First-principles data

DFT (r2SCAN) run on Ti₃Mg₂O₈(31-1) surface in C2/m, terminated by O over O and TiO finished: E_surf = 0.82 J m⁻²
r²SCAN+U run on Sc₂MnTeO₈(021) surface in Cmmm, terminated by a half-occupied layer of TeO₂ over O, from the bulk band edges finished: electron affinity χ = 4.95 eV
r²SCAN with HSE06 band edges run on BaSiN2 in Cmce, Ce on Ba's site, in the growth that favours it most finished: E_form (EF at midgap) = 0.56 eV
r²SCAN+rVV10 run on HgZn3Te4 in Pmn21, (110) surface, ending in HgTe over ZnTe finished: E_surf = 0.35 J m⁻²
DFT (r2SCAN) run on monoclinic ZrO₂, Ca replacing Zr paired with a vacant O site (remark: the host may rearrange around Ca_Zr–v_O(+2); a lower state of Ca_Zr–v_O(+2) may be missing) finished: metastable transition level ε(+2/+1) measured from the VBM = 0.40 eV
r²SCAN with HSE06 band edges run on Ga₂CuAgSe₄ in I-4, N replacing Se, under the most favorable growth conditions for the defect finished: formation energy E_f of the defect with charge 0 for a Fermi level at the top of the valence band = 2.92 eV, formation energy E_f of the defect with charge -1 for a Fermi level at the top of the valence band = 2.97 eV
r²SCAN+rVV10 run on Sn₂TlNaF₆ in R3 finished: minimum Sn–F interatomic distance = 2.06 Å, minimum Na–F interatomic distance = 2.27 Å, minimum Tl–F interatomic distance = 2.75 Å
DFT (r2SCAN) run on VTaO₅ in P2₁/c, self-localized electron finished: trapping energy = 0.20 eV, level position below the CBM = 1.04 eV, energy cost of the lattice distortion = 0.84 eV
r²SCAN+rVV10 run on Gd₂PbBr₂ in P-3m1 finished: energy cost of exfoliation per unit area (ΔE_exf) = 13.0 meV/Å^2, energy per atom required to isolate a layer from the bulk = 43 meV per atom, monolayer IP = 4.05 eV
r²SCAN+U+rVV10 run on Mn3FeO8 in R-3m finished: V/N = 10.4 Å³/atom
hybrid DFT (HSE06) run on wurtzite ZnO in P63mc, In on Zn's site next to N on O's site (remark: shallow levels aren't counted) finished: most positive stable charge state = 1 e, minimum stable defect charge q = 0 e
r²SCAN with HSE06 band edges run on Ta₂Ca₂O₇ in C2/m, Cl replacing O, 8j site at (0.23, 0.16, 0.21) finished: zero-phonon energy for hole capture at a centre of charge 0 = 4.30 eV, relaxation energy for hole capture in charge state 0 = 1.30 eV, avg. phonon energy (h⁺ capture at q = 0) = 58 meV, Huang–Rhys factor S (lower bound, hole capture, q = 0) = 22.3, classical barrier height Eb for nonradiative h⁺ capture at q = 0 = 1.73 eV, luminescence peak if a centre of charge 0 captures a hole radiatively = 3.00 eV